Computed values

formula & symmetry & case & functional & result \\
\hline
CoAuSn$_{8}$ & C222, no. 21 & - & DFT-PBEsol & cell parameter a 6.404 Å; cell parameter along the b axis 11.35 Å; c-axis length 6.356 Å; ρ$_{calc}$ 8.664 g cm⁻³; mean nearest-neighbor separation 2.684 Å \\
monoclinic ZrO$_{2}$ & P2$_{1}$/c, no. 14 & (010) plane strained biaxially by -1.6% & DFT-PBEsol & longest Zr–neighbour distance in the first coordination sphere 2.234 Å; ε$_{zz}$ (z normal to the (010) plane) 1.203 % \\